First-principles data

Formula  Symmetry  System  Functional  Remark  Result
MoPtTe4  No. 187  -  LDA (VWN)  -  density of states N(E) averaged over approximately E_F ± 0.2 eV 0.472 states/eV per atom
Pb5Se5O  C2/m  -  GFN1-xTB (tight binding)  -  bulk modulus B_0 71 GPa
Zr3TaAu8  Immm  on the lattice of TaNb3Au8  HSE06 hybrid DFT  -  density of states N(E) averaged over approximately E_F ± 0.4 eV 0.337 states/eV per atom
GeSn3S6Te2  No. 156  +3.38% shear strain between [11-20] and [1-100]  rev-vdW-DF2  doubtful: the average over energy may be far from the value at the Fermi level itself, and can even change the other way  density of states N(E) averaged over approximately E_F ± 0.4 eV 0.350 states/eV per atom
Ni3PdSn3  No. 8  -  r2SCAN meta-GGA  -  density of states N(E) averaged over approximately E_F ± 0.2 eV 0.586 states/eV per atom
Hf4BP3  No. 221  at 4.5 GPa  PBEsol+SOC  -  density of states N(E) averaged over approximately E_F ± 0.2 eV 0.362 states/eV per atom
LiCoCl3  No. 36  spins ferromagnetic  DFT-LDA  -  computed E_g 0.00 eV
Hf2FeIr2NiAl2  No. 115  -  DFT-LDA  doubtful  maximum local spin moment 0.000 μB